[r2SCAN] W2Co3Al (Cmmm): lattice parameter a = 4.219 Å, unit cell dimension b = 13.00 Å, cell parameter along the c axis = 2.705 Å, ρ_calc = 12.79 g/cc, average nearest-neighbour interatomic distance = 2.431 Å, min. Al–1NN distance = 2.332 Å
[v2-sregTM] AuV (P4/nmm): total magnetic moment per atom = 0.4 μB/atom
[PBEsol] SnZn2Ti (P4/mmm): C13 = 62.63 GPa, C33 = 183.8 GPa, C44 = 66.91 GPa, isotropically averaged Drude plasma energy = 4.778 eV, ħω_p,ab = 4.840 eV, c-axis Drude plasma frequency = 4.651 eV
[r2SCAN] TiYB4 (P6/mmm): ρλ along the c-axis = 14.57 10⁻¹⁶ Ω m²
[HSE06] VZr5C6 (P-3m1) (remark: doubtful: it includes the strain energy of another functional's geometry): E_f = -0.9 eV per atom
[r2SCAN] SnCoLa3 (Pm-3m), -0.8% (111) biaxial strain: min. optical phonon freq. at Γ (imag. as negative) = 60.58 1/cm
[GFN1-xTB (tight binding)] Sn3Ge4C (P3m1), pressure: 1.5 GPa: atomic volume = 23 A^3/atom
[HSE06] BaMgAl (I4/mmm): E_f = -0.1 eV per atom
[PBEsol] Al3PSb2 (P3m1): atomic volume = 26 A^3/atom
[PBEsol+DMFT] Ga3Ru2La (P6/mmm): largest local d moment surviving at long times in the paramagnet = 0.225 μB, max. instantaneous d moment = 1.499 μB, ratio of the quasiparticle effective mass to the band mass = 1.210
[PBEsol+DMFT] LiRh2Si (Fm-3m): largest local d moment surviving at long times in the paramagnet = 0.016 μB, max. instantaneous d moment = 1.130 μB, ratio of the quasiparticle effective mass to the band mass = 1.087
[r2SCAN] BeZnS2 (P-4m2), +1.5% uniaxial strain along [001]: atomic volume = 17 A^3/atom
[LAK] PbB2SnO6 (R-3), uniaxial ε_[0001] = +3%, ε_⊥ = 0: theoretical smallest direct gap = 4.773 eV
[PET-OMAD-S (machine-learned potential)] Nb3CN2 (P-62m): min. optical phonon freq. at Γ (imag. as negative) = 217.5 1/cm
[PBEsol] BeMgCsBr5 (P1): min. optical phonon freq. at Γ (imag. as negative) = 28.04 1/cm, ε_∞ (isotropic average) = 3.004, mean long-wavelength refractive index = 1.733
[TPSS] CdAlPSe (R3m): theoretical smallest direct gap = 1.632 eV
[r2SCAN] In3CuCo (P3m1), +3% (11-20) biaxial strain: atomic volume = 19 A^3/atom
[r2SCAN] YLaNa2Se4 (P2/m) (remark: without LO-TO splitting): highest Γ-point phonon frequency = 206 1/cm
[PBEsol] HgCd3Te4 (P-4m2): Voigt–Reuss–Hill shear modulus = 14.08 GPa, isotropic Young's modulus in the Voigt–Reuss–Hill (VRH) scheme = 37.97 GPa, C11 = 64.83 GPa, C12 = 24.75 GPa, C13 = 36.03 GPa
[optB88-vdW] YCuSe2 (P3m1): atomic volume = 27 A^3/atom
[rVV10] V4Te7Se (P3m1) (remark: doubtful: the cell and its end members may not have kept one structure): enthalpy of mixing ΔH_mix from the P-3m1 end members VTe2 and VSe2 = -16.25 meV per atom
[HSE06] AgCo2Sc (P4/mmm): electronic density of states near the Fermi level (within about 0.2 eV) = 0.327 states/eV per atom, spin polarization ratio near the Fermi energy = -35.74 %, maximum local spin moment = 1.622 μB
[HSE06] LuTa2Ru3 (P4/mmm): E_f = -0.6 eV per atom
[PBEsol] Pb3SnS4 (R-3m), at 8 GPa: atomic volume = 23 A^3/atom
[PET-OMAD-S (machine-learned potential)] Cs2GeCl5I (I4mm), +0.75% (110) biaxial strain: ΔE vs. the undeformed cell = 0.189 meV per atom, direction-averaged in-plane stress σ_ip (positive for tension) = 0.120 GPa
[LDA] RbInS2 (I-4m2): effective mass of electrons = 0.22 mₑ
[PET-MAD-S 1.6 (machine-learned potential)] AlInCu2Se2S2 (P1): E_f = -0.7 eV per atom
[PBEsol] KPN2 (Fd-3m), at the lattice parameters of RbPN2: average nearest-neighbour interatomic distance = 1.993 Å, average nearest-neighbor distance at the 20-coordinate K site = 3.161 Å
[LDA] ZnCa2O3 (P-3m1): C13 = 93.74 GPa, C33 = 249.3 GPa, C44 = 66.21 GPa, Poisson's ratio (Voigt–Reuss–Hill average) = 0.330, polycrystalline longitudinal elastic wave velocity v_l = 7.027 km s⁻¹, polycrystalline shear wave velocity = 3.543 km s⁻¹
[r²SCAN+rVV10] SnSe (I4/mmm), pressure: 2 GPa: electronic density of states near the Fermi level (within about 0.2 eV) = 0.132 states/eV per atom
[PBEsol+SOC] CoPd3 (P4/mmm): theoretical VBM–CBM gap = 0.0 eV
[r²SCAN+SOC] NiZrSi2 (P4/nmm), at the lattice parameters of TiNiSi2: electronic density of states near the Fermi level (within about 0.2 eV) = 0.543 states/eV per atom